Task: estimate the B3LYP-D4/C-PCM result for In(OH)F(H$_{2}$O)–NHIn(OH)$_{2}$(H$_{2}$O) in aqueous solution (before any attack on the bond shown by the dash).
Answer: internuclear distance of the scissile In–N bond to the leaving group 2.165 angstrom

Q: What does B3LYP-D4/C-PCM give for the second transition state in the aqueous cleavage of the In-N bond of InF2(H2O)-NHIn(OH)2(H2O) (a cluster model of InN) by H2O2 (keeping its O-O bond) (3 further explicit waters, etchant at 1 mol/L, a path on which the metal first binds the new group; at this point: In-N breaks and 2 H transfers)?
A: The internuclear distance of the scissile In–N bond to the leaving group is 2.997 angstrom and the imaginary frequency magnitude is 158 cm-1.